DFT results

[r2SCAN] Mg2PdSn [P4/mmm]: Pd 4d electron count per atom (filled states) = 9.7, occupied Pd 4d band centre relative to EF = -3.38 eV, Sn 5s electron count per atom (filled states) = 1.7, occupied Sn 5s band centre relative to EF = -7.31 eV, Sn 5p electron count per atom (filled states) = 3.3, occupied Sn 5p band centre relative to EF = -3.23 eV
[r2SCAN] SrMg2Ir2 [I4/mmm]: 400–700 nm absorption cross section per volume of a sphere in water in the small-particle limit = 12 μm²/μm³, 700–1350 nm absorption cross section per volume of a sphere in water in the small-particle limit = 3.6 μm²/μm³
[r2SCAN] CaMgNi2In4 [Amm2]: elastic stiffness C44 = 30.0 GPa, elastic stiffness C55 = 35.7 GPa, elastic stiffness C66 = 54.5 GPa
[r2SCAN] Zr4C3 [C2/m]: ħω_p = 3.18 eV, √⟨v_F²⟩ = 4.30 ×10⁵ m/s, interconnect figure of merit ρλ = 21.9 ×10⁻¹⁶ Ω m², ħω_p,min = 2.76 eV, maximum Drude plasma frequency = 3.69 eV, electrical resistivity times electron mean free path (ρ·λ) for transport along the best axis = 16.8 ×10⁻¹⁶ Ω m²
[r2SCAN shifted to the HSE06 gap] Rb3ScO3 [C2/m]: energy at which direct absorption first reaches 1 per micrometre = 4.52 eV, calculated absorption onset relative to the band gap = 0.50 eV, energy at which direct absorption first reaches 10 per micrometre = 5.57 eV, absorption coefficient at 589 nm from direct transitions = 0.00 per μm, theoretical maximum power conversion efficiency of a 0.5 μm thick solar cell from direct absorption = 0.0 %
[r2SCAN] TiFe3C [Pm-3m]: mean Bader atomic volume of titanium = 10.3 Å³, mean Bader atomic volume of iron = 12.3 Å³, mean Bader atomic volume of carbon = 8.9 Å³
[r2SCAN] ScRhCuSi2 [I-4m2]: ε2^inter(0.5 eV) = 59, ε2^inter(0.75 eV) = 46, ε2^inter(1 eV) = 31, ε2^inter(1.25 eV) = 24, ε2^inter(1.5 eV) = 17, ε2^inter(2 eV) = 14
[r2SCAN+rVV10] ordered CdSnSb0.5P1.5 [C2]: band gap pressure coefficient = 69.2 meV/GPa, calculated derivative of the band gap with respect to ln V = -4.16 eV, calculated direct-gap volume deformation potential aV = -4.16 eV, bulk modulus = 60.1 GPa
[r2SCAN+U] GaCrO3 [C2/c]: electron effective mass for density of states calculations = 4.7 m₀, effective density of states in the conduction band at 300 K = 2.5e+20 per cm³, spacing of the two lowest conduction bands in the spin channel of the CBM = 0.15 eV, mh* = 17 m₀, density-of-states mass md* for holes = 19 m₀, effective DOS Nv (T = 300 K) = 2.1e+21 per cm³
[r2SCAN] Ta2CuP [P2_1/m]: formation energy from the elements = -0.53 eV/atom
[r2SCAN] LaYAuZn [P4mm]: volume dependence of the magnetic moment, ∂ln m/∂ln V = 2.11, bulk modulus = 67.6 GPa
[r2SCAN+rVV10] C14H12O8SZn [P2/c]: dNN(H–O) = 0.98 angstrom, dNN(H–C) = 1.08 angstrom, dNN(C–O) = 1.25 angstrom, dNN(C–C) = 1.38 angstrom, dNN(O–S) = 1.44 angstrom, dNN(Zn–O) = 1.97 angstrom